Ti2Sn (P6_3/mmc, no. 194) was studied in GGA-PBEsol, where its bulk modulus B equals 126 GPa.
Zn5SeTe4 (I-4m2) was studied in PET-OMat-S (machine-learned potential), where its isotropic shear modulus μ (Hill approximation) equals 21.66 GPa, its Young's modulus E in the Hill approximation equals 55.91 GPa, its second-order elastic constant C11 equals 80.38 GPa, its second-order elastic constant C12 equals 19.84 GPa, its second-order elastic constant C13 equals 34.44 GPa and its second-order elastic constant C33 equals 62.55 GPa.
Within WC, Li2MgGeSe2S2 (C2, no. 5) (remark: doubtful) is found to have an electron effective mass m* of 0.73 mₑ.
Within GGA-PBEsol, Y2In2Se (R-3m, no. 166) is found to have a bulk modulus B of 68 GPa.
Within revTPSS, Na3MnH6 (R-3, no. 148) (remark: doubtful: it includes the strain energy of another functional's geometry) is found to have a formation energy per atom of -0.12 eV per atom.
BaS3 (barium trisulfide) (Aea2, no. 41) (uniaxial [010] strain of +2.4%, laterally clamped) was studied in r²SCAN (remark: without LO-TO splitting), where its highest Γ-point phonon frequency equals 475 cm-1.
ReRh2 (Cmcm, no. 63) (at 7.5 GPa) was studied in r²SCAN+SOC, where its density of states within about 0.2 eV of the Fermi energy equals 0.598 states/eV per atom.
Within r²SCAN, BaLaPd2P2 (C2/m) is found to have a computed band gap of 0.00 eV.
Within TM, HfZr2Co3Ni3Ga3 (Imm2, no. 44) is found to have a magnetic moment per atom of 0.45 Bohr magnetons per atom.
Ti2VPt (P4/mmm, no. 123) was studied in r²SCAN, where its mass per unit volume equals 9.367 g/cm^3, its ⟨dNN⟩ equals 2.686 Å, its cell parameter a equals 3.118 Å, its cell length c equals 6.233 Å and its mean distance between the titanium site and the 14 closest atoms equals 2.879 Å.
CuRh2Al4 (Cmmm, no. 65) was studied in GGA-PBEsol, where its density of states within about 0.2 eV of the Fermi energy equals 0.375 states/eV per atom, its isotropic shear modulus μ (Hill approximation) equals 73.02 GPa, its Young's modulus E in the Hill approximation equals 189.7 GPa, its VRH Poisson's ratio equals 0.299, its isotropic aggregate VP equals 6.398 km s⁻¹ and its polycrystalline transverse sound velocity equals 3.427 km s⁻¹.
Cs2NaMoF6 (Fm-3m, no. 225) was studied in revTPSS, where its volume equals 17.5 A^3/atom.
Within HSE, ordered Mg0.25Hg0.25Zn0.25Cd0.25Te (Cm, no. 8) ((010) plane strained biaxially by -3%, remaining dimensions unchanged) is found to have a computed minimum direct band gap of 1.551 eV, an E_strain of 18.55 meV per atom and a ⟨σ∥⟩ (tension positive) of -3.140 GPa.
Within GGA-PBEsol, NaHBrI (Pm, no. 6) (remark: without LO-TO splitting) is found to have a highest Γ-point phonon frequency of 1509 cm-1.
Within HSE06+BSE, Ba2SrCaO4 (P2/m) (+1.8% shear strain between [100] and [010]) is found to have a refractive index at λ = 589 nm from the Bethe–Salpeter equation of 2.096.
Within AM05, Cs3RbAuI2Cl (Pm, no. 6) (remark: doubtful: it includes the strain energy of another functional's geometry) is found to have a formation energy per atom of -1.30 eV per atom.
La2MnCoSi6 (Amm2) was studied in GGA-PBEsol (remark: doubtful: it relaxed to a cell whose proportions differ from the given one's by over 8%), where its formation energy per atom equals -0.67 eV per atom.
Co2ZnSn (Fm-3m, no. 225) was studied in PBEsol+SOC, where its density of states within about 0.2 eV of the Fermi energy equals 0.681 states/eV per atom, its maximum site-projected spin moment equals 0.221 μ_B and its largest magnitude of the atomic orbital moment μL equals 0.013 μ_B.
ZrOTe (P4/nmm, no. 129) was studied in GGA-PBEsol, where its volume equals 19.4 A^3/atom.
cubic boron monoarsenide (+1.5% [001] uniaxial strain) was studied in r²SCAN, where its computed band gap equals 1.25 eV. In the lab, unstrained BAs (F-43m) shows a band gap of 1.8 eV (approximate value).
MgAgAsO4 (Cmcm, no. 63) was studied in HSE, where its computed minimum direct band gap equals 3.769 eV.
ordered AgIn0.5Ga0.5Se0.5Te1.5 (P1, no. 1) was studied in HSE, where its cell parameter a equals 6.336 Å, its b equals 6.397 Å, its cell length c equals 7.551 Å, its mass per unit volume equals 5.772 g/cm^3, its ⟨dNN⟩ equals 2.603 Å and its shortest Ga nearest-neighbour distance equals 2.448 Å.
Within GGA-PBEsol, YScV2O8 (I-4m2, no. 119) is found to have a formation energy per atom of -3.04 eV per atom.
Ba2SnNbO6 (Fm-3m, no. 225) was studied in OFR2, where its density of states within about 0.2 eV of the Fermi energy equals 0.180 states/eV per atom.
VNi (P21/m) (-0.8% uniaxial strain along [010]) was studied in MEAM (force field), where its min. optical phonon freq. at Γ (imag. as negative) equals 163.4 cm-1.
MoGeSi (P4/mmm, no. 123) was studied in r²SCAN, where its mass per unit volume equals 7.673 g/cm^3, its ⟨dNN⟩ equals 2.621 Å, its cell parameter a equals 3.261 Å, its cell length c equals 8.007 Å and its mean distance between the molybdenum site and the 10 closest atoms equals 2.659 Å.
Sn7Ge4Si (P3m1) (+2.4% biaxial strain in the (0001) plane) was studied in r²SCAN, where its computed band gap equals 0.00 eV.
MgTa3B8 (P6/mmm) was studied in r²SCAN, where its volume equals 9.3 A^3/atom.
CsZnInBr4Cl2 (C2) was studied in PET-OMAD-S (machine-learned potential), where its bulk modulus B equals 16 GPa.
Cs2Na2OAt2 (I4/mmm, no. 139) was studied in r²SCAN+rVV10, where its volume equals 35.8 A^3/atom.
Ga6P3SbAs2 (Cm, no. 8) was studied in PBEsol+D3(BJ) (remark: doubtful: it includes the strain energy of another functional's geometry), where its formation energy per atom equals -0.23 eV per atom.
InAl5P4Sb2 (P3m1, no. 156) was studied in GGA-PBEsol, where its second-order elastic constant C33 equals 134.3 GPa, its second-order elastic constant C44 equals 26.05 GPa, its VRH Poisson's ratio equals 0.302, its empirically predicted hardness HV equals 4.661 GPa, its isotropic aggregate VP equals 5.505 km s⁻¹ and its polycrystalline transverse sound velocity equals 2.929 km s⁻¹.